DFT results

TASK on r²SCAN geometries predicts that GaAlAs$_2$ (space group P-4m2) in which Si replaces 1.56% of the As atoms (3.4×10²⁰ cm⁻³) (ordered alloy supercell, periodic charge-neutral doping, pristine r2SCAN lattice constants, SOC not included) (remark: not checked against measurements) has a shift of the lowest VBM sublevel (doped − undoped) of -0.324 eV, a share of the valence-band-edge spectral weight in the lowest split level of 11 %, a ΔE on doping of the 2nd-lowest split VBM level of 0.100 eV and a share of the valence-band-edge spectral weight in the second-lowest split level of 88 %.
LAK on r²SCAN geometries gives P-doped ZnSe (F-43m, 3.4×10²⁰ cm⁻³, 1.56% of Se sites substituted) (neutral dopants on a regular lattice, r2SCAN cell of the dopant-free crystal, SOC off) (remark: not checked against measurements) a shift of the lowest VBM sublevel (doped − undoped) of -0.226 eV, a share of the valence-band-edge spectral weight in the lowest split level of 18 %, a ΔE on doping of the 2nd-lowest split VBM level of 0.099 eV and a share of the valence-band-edge spectral weight in the second-lowest split level of 81 %.
r2SCAN meta-GGA gives ZnO (P63mc) with Mn on 2.78% of the Zn sites (1.2×10²¹ cm⁻³) (periodic array of neutral dopants, at the undoped r2SCAN lattice, no spin-orbit coupling) (remark: not checked against measurements) a dopant-induced shift ΔE of the lowest-lying sublevel of the majority-spin valence-band edge of -0.077 eV, a majority-spin spectral weight of the lowest VBM sublevel of 81 %, a shift of the second-lowest majority-spin VBM-derived level upon doping of 0.904 eV and a spectral weight of the 2nd-lowest sublevel of the split VB edge for majority spin of 15 %.
r2SCAN meta-GGA gives anatase TiO$_2$ (I41/amd) containing 9.1×10²⁰ cm⁻³ substitutional Si on Ti sites (3.12% site fraction) (neutral dopants on a regular lattice, r2SCAN cell of the dopant-free crystal, SOC off) (remark: not checked against measurements) a shift of the lowest VBM sublevel (doped − undoped) of -0.051 eV, a share of the valence-band-edge spectral weight in the lowest split level of 45 %, a ΔE on doping of the 2nd-lowest split VBM level of 0.102 eV and a share of the valence-band-edge spectral weight in the second-lowest split level of 50 %.
LAK on r²SCAN geometries gives silicon-doped anatase TiO$_2$ (I41/amd), 6.25% Ti-site substitution, 1.8×10²¹ cm⁻³ (neutral dopants on a regular lattice, r2SCAN cell of the dopant-free crystal, SOC off) (remark: not checked against measurements) a shift of the lowest VBM sublevel (doped − undoped) of -0.037 eV, a share of the valence-band-edge spectral weight in the lowest split level of 54 %, a ΔE on doping of the 2nd-lowest split VBM level of 0.216 eV and a share of the valence-band-edge spectral weight in the second-lowest split level of 41 %.
LAK on r²SCAN geometries predicts that Cd-substituted AlAs (F-43m, Al-site dopant fraction 6.25%, dopant concentration 1.4×10²¹ cm⁻³) (neutral dopants on a regular lattice, r2SCAN cell of the dopant-free crystal, SOC off) (remark: not checked against measurements) has a shift of the lowest VBM sublevel (doped − undoped) of -0.524 eV, a share of the valence-band-edge spectral weight in the lowest split level of 17 %, a ΔE on doping of the 2nd-lowest split VBM level of 0.231 eV and a share of the valence-band-edge spectral weight in the second-lowest split level of 80 %.
HSE06 on r²SCAN geometries gives Pb-doped InGaZnO$_4$ (R3m, 25% of Zn sites substituted, 3.1×10²¹ cm⁻³) (ordered uncharged dopants of point symmetry m, crystal with separate gallium and zinc layers, r2SCAN-optimized lattice of the undoped material, spin-orbit effects ignored) (remark: not checked against measurements; the host is distorted throughout the cell) a shift of the lowest VBM sublevel (doped − undoped) of -0.405 eV, a share of the valence-band-edge spectral weight in the lowest split level of 11 %, a ΔE on doping of the 2nd-lowest split VBM level of -0.262 eV and a share of the valence-band-edge spectral weight in the second-lowest split level of 67 %.
TASK on r²SCAN geometries predicts that Si$_3$Ge (space group P-4m2) in which N replaces 0.521% of the Si atoms (1.9×10²⁰ cm⁻³) (ordered alloy, neutral-dopant supercell, site adjacent to 4 Si atoms, cell held at the pristine r2SCAN lattice, mirror-only site symmetry, spin-orbit coupling omitted) (remark: not checked against measurements) has a dopant-induced shift ΔE of the lowest-lying sublevel of the majority-spin valence-band edge of -0.025 eV, a majority-spin spectral weight of the lowest VBM sublevel of 55 %, a shift of the second-lowest majority-spin VBM-derived level upon doping of 0.044 eV and a spectral weight of the 2nd-lowest sublevel of the split VB edge for majority spin of 38 %.
LAK on r²SCAN geometries gives Ca-substituted GaAs (F-43m, Ga-site dopant fraction 6.25%, dopant concentration 1.4×10²¹ cm⁻³) (neutral dopants on a regular lattice, r2SCAN cell of the dopant-free crystal, SOC off) (remark: not checked against measurements) a shift of the lowest VBM sublevel (doped − undoped) of -0.693 eV, a share of the valence-band-edge spectral weight in the lowest split level of 8 %, a ΔE on doping of the 2nd-lowest split VBM level of 0.094 eV and a share of the valence-band-edge spectral weight in the second-lowest split level of 88 %.
TASK on r²SCAN geometries gives F-43m 3C-SiC with Be impurities filling 3.12% of the Si sites (N_Be = 1.5×10²¹ cm⁻³) (neutral impurities periodically arranged on sites of 3m symmetry, undoped crystal's r2SCAN cell dimensions, no spin-orbit interaction) (remark: not checked against measurements; another form is close in energy, and other methods may prefer it; its carriers are neither clearly free nor bound; the valence band edge is ill-defined) a shift due to doping of the lowest-energy minority-spin level arising from the splitting of the valence band maximum (VBM) of -0.552 eV, a spectral weight of the lowest VBM-derived level (minority spin) of 7 %, a dopant-induced shift ΔE of the second-lowest sublevel of the minority-spin valence-band edge of -0.222 eV, a VBM spectral weight in the second lowest of its split levels (minority spin) of 21 %, a minority-spin ΔE of the third-lowest split VBM level relative to the undoped VBM of 0.193 eV and a spectral weight of the 3rd-lowest sublevel of the split valence band maximum, minority-spin channel of 59 %.
r2SCAN meta-GGA gives In-doped wurtzite CdS (P6₃mc) with In on 1.39% of the Cd sites (2.8×10²⁰ cm⁻³) (periodically arranged neutral impurities, cell dimensions from r2SCAN+rVV10 for the undoped crystal, no spin-orbit interaction) (remark: not checked against measurements) a shift of the lowest VBM sublevel (doped − undoped) of -0.250 eV, a share of the valence-band-edge spectral weight in the lowest split level of 7 %, a ΔE on doping of the 2nd-lowest split VBM level of -0.002 eV and a share of the valence-band-edge spectral weight in the second-lowest split level of 91 %.
TASK on r²SCAN geometries gives Ga_Zn-doped MgZnO$_2$ (Pmc2_1, 3.12% of Zn sites, 6.6×10^20 cm^-3) (ordered alloy supercell, periodic charge-neutral doping, pristine r2SCAN lattice constants, SOC not included) (remark: not checked against measurements) a shift of the lowest VBM sublevel (doped − undoped) of -0.063 eV, a share of the valence-band-edge spectral weight in the lowest split level of 32 %, a ΔE on doping of the 2nd-lowest split VBM level of 0.032 eV and a share of the valence-band-edge spectral weight in the second-lowest split level of 59 %.
LAK on r²SCAN geometries gives O-substituted BP (F-43m, P-site dopant fraction 3.12%, dopant concentration 1.3×10²¹ cm⁻³) (neutral impurities periodically arranged on sites of 3m symmetry, undoped crystal's r2SCAN cell dimensions, no spin-orbit interaction) (remark: not checked against measurements) a dopant-induced shift ΔE of the lowest-lying sublevel of the majority-spin valence-band edge of -0.191 eV, a majority-spin spectral weight of the lowest VBM sublevel of 21 %, a shift of the second-lowest majority-spin VBM-derived level upon doping of -0.126 eV, a spectral weight of the 2nd-lowest sublevel of the split VB edge for majority spin of 63 %, a shift on doping of the third level from the bottom of the split valence band edge, spin majority of 0.504 eV and a share of spectral weight in the third-lowest sublevel of the split VBM, majority spin of 10 %.
TASK on r²SCAN geometries predicts that SrTiO$_3$ in the cubic Pm-3m structure with 2.08% of the O atoms replaced by F (1.0×10²¹ cm⁻³) (neutral dopants on a regular lattice, r2SCAN cell of the dopant-free crystal, SOC off) (remark: not checked against measurements; forms that distort the whole host were lower) has a shift of the lowest VBM sublevel (doped − undoped) of -0.233 eV, a share of the valence-band-edge spectral weight in the lowest split level of 17 %, a ΔE on doping of the 2nd-lowest split VBM level of -0.054 eV, a share of the valence-band-edge spectral weight in the second-lowest split level of 47 %, a doping-induced shift of the third-lowest level into which the valence band edge splits of 0.009 eV and a spectral weight of the third-lowest level into which the valence band edge splits of 33 %.
r2SCAN meta-GGA gives GaAlAs$_2$ (space group P-4m2) in which Cd replaces 6.25% of the Ga atoms (6.8×10²⁰ cm⁻³) (ordered alloy supercell, periodic charge-neutral doping, pristine r2SCAN lattice constants, SOC not included) (remark: not checked against measurements) a shift of the lowest VBM sublevel (doped − undoped) of -0.557 eV, a share of the valence-band-edge spectral weight in the lowest split level of 7 %, a ΔE on doping of the 2nd-lowest split VBM level of 0.107 eV and a share of the valence-band-edge spectral weight in the second-lowest split level of 92 %.
r2SCAN meta-GGA gives tantalum-doped P6₃mc ZnO with 1.39% substitution on the zinc sublattice (5.9×10²⁰ dopant atoms/cm³) (neutral impurities periodically arranged on sites of 3m symmetry, undoped crystal's r2SCAN cell dimensions, no spin-orbit interaction) (remark: not checked against measurements; another form is close in energy, and other methods may prefer it) a shift of the lowest VBM sublevel (doped − undoped) of -0.303 eV, a share of the valence-band-edge spectral weight in the lowest split level of 15 %, a ΔE on doping of the 2nd-lowest split VBM level of 0.039 eV and a share of the valence-band-edge spectral weight in the second-lowest split level of 73 %.